Q: What does DFT-r2SCAN give for NaLiB4O7 (space group Fdd2)?
A: The refractive index for light polarized along the a axis is 1.599, the refractive index nb (E ∥ b) is 1.600 and the refractive index for polarisation parallel to the c-axis is 1.544.

Q: What does DFT-r2SCAN give for Ca3P4 (space group Fdd2)?
A: The refractive index for light polarized along the a axis is 3.339, the refractive index nb (E ∥ b) is 3.004 and the refractive index for polarisation parallel to the c-axis is 2.904.

Task: estimate the DFT-r2SCAN result for Cd5SeS4 (space group #160).
Answer: ordinary refractive index 2.391 and refractive index for polarisation parallel to the c-axis 2.384

Task: estimate the r2SCAN and r2SCAN+rVV10 result for HfP2S6 (space group #43).
Answer: refractive index for light polarized along the a axis 1.998, refractive index nb (E ∥ b) 2.167 and refractive index for polarisation parallel to the c-axis 2.380

Q: What does DFT-r2SCAN give for Ca2GeSiN4 (space group #82)?
A: The ordinary refractive index is 2.233 and the refractive index for polarisation parallel to the c-axis is 2.181.

Q: What does DFT-r2SCAN give for Ag2CaSiSe4 (space group #23)?
A: The refractive index for light polarized along the a axis is 2.790, the refractive index nb (E ∥ b) is 2.470 and the refractive index for polarisation parallel to the c-axis is 2.715.

Q: What does DFT-r2SCAN give for Ga5O8H (space group #186)?
A: The ordinary refractive index is 1.961 and the refractive index for polarisation parallel to the c-axis is 1.911.

Task: estimate the DFT-r2SCAN result for ZnS (space group P3m1).
Answer: ordinary refractive index 2.323 and refractive index for polarisation parallel to the c-axis 2.332
Experimentally, ZnS (P63mc) has a refractive index of 2.356 (single crystal, at 633 nm, along c, uniaxial crystal). Experimentally, ZnS (wurtzite, P63mc) has a refractive index of 2.36 (at 589 nm, in the basal plane).

Task: estimate the DFT-r2SCAN result for InAgGeTe4 (space group #82).
Answer: ordinary refractive index 3.336 and refractive index for polarisation parallel to the c-axis 3.344

Task: estimate the DFT-r2SCAN result for ZnCu2SiTeS3 (space group #8).
Answer: refractive index nb (E ∥ b) 2.713, refractive index for light polarized at θ = 73° from z and φ = 180° from x 2.769 and refractive index for light polarized at θ = 17° from z and φ = 0° from x 2.846

Q: What does DFT-r2SCAN give for NaGaO2 (space group Pna21)?
A: The refractive index for light polarized along the a axis is 1.713, the refractive index nb (E ∥ b) is 1.691 and the refractive index for polarisation parallel to the c-axis is 1.703.

Q: What does DFT-r2SCAN give for La5AgS8 (space group I-4)?
A: The ordinary refractive index is 2.719 and the refractive index for polarisation parallel to the c-axis is 2.701.

Q: What does r2SCAN and r2SCAN+rVV10 give for SrNaAs (space group #189)?
A: The ordinary refractive index is 2.701 and the refractive index for polarisation parallel to the c-axis is 2.693.

Task: estimate the DFT-r2SCAN result for Ag2BaSiTe3S (space group #8).
Answer: refractive index for light polarized at θ = 75° from z and φ = 180° from x 2.560, refractive index for light polarized at θ = 15° from z and φ = 0° from x 2.817 and refractive index nb (E ∥ b) 2.853

Task: estimate the DFT-r2SCAN result for Sr3GeO5 (space group #108).
Answer: ordinary refractive index 1.842 and refractive index for polarisation parallel to the c-axis 1.859

Q: What does DFT-r2SCAN give for silver(I) tricyanomethanide (AgC4N3) (space group #46)?
A: The refractive index for light polarized along the a axis is 1.975, the refractive index nb (E ∥ b) is 1.627 and the refractive index for polarisation parallel to the c-axis is 1.897.

Q: What does DFT-r2SCAN give for Ba2Ge5Si3O18 (space group P-6)?
A: The ordinary refractive index is 1.721 and the refractive index for polarisation parallel to the c-axis is 1.704.

Task: estimate the DFT-r2SCAN result for AgLa3SiS7 (space group #173).
Answer: ordinary refractive index 2.551 and refractive index for polarisation parallel to the c-axis 2.539

Task: estimate the DFT-r2SCAN result for titanium niobium phosphate (TiNb(PO4)3) (space group #161).
Answer: ordinary refractive index 1.889 and refractive index for polarisation parallel to the c-axis 1.840

Q: What does DFT-r2SCAN give for potassium dithionate (K2S2O6) (space group #150)?
A: The ordinary refractive index is 1.458 and the refractive index for polarisation parallel to the c-axis is 1.519.
In the lab, K2S2O6 (P321) shows a refractive index of 1.465 (single crystal, at 405 nm, in the basal plane, 298 K) and a refractive index of 1.537 (single crystal, at 405 nm, along c, 298 K).

Q: What does DFT-r2SCAN give for KSrB3H12 (space group #33)?
A: The refractive index for light polarized along the a axis is 1.572, the refractive index nb (E ∥ b) is 1.575 and the refractive index for polarisation parallel to the c-axis is 1.569.

Task: estimate the DFT-r2SCAN result for Rb2ThF6 (space group P-62m).
Answer: ordinary refractive index 1.503 and refractive index for polarisation parallel to the c-axis 1.533

Q: What does DFT-r2SCAN give for NaGe2N3 (space group #36)?
A: The refractive index for light polarized along the a axis is 2.212, the refractive index nb (E ∥ b) is 2.123 and the refractive index for polarisation parallel to the c-axis is 2.144.

Q: What does DFT-r2SCAN give for TaLaN3 (space group #8)?
A: The refractive index for light polarized at θ = 13° from z and φ = 180° from x is 2.912, the refractive index for light polarized at θ = 77° from z and φ = 0° from x is 3.012 and the refractive index nb (E ∥ b) is 3.037.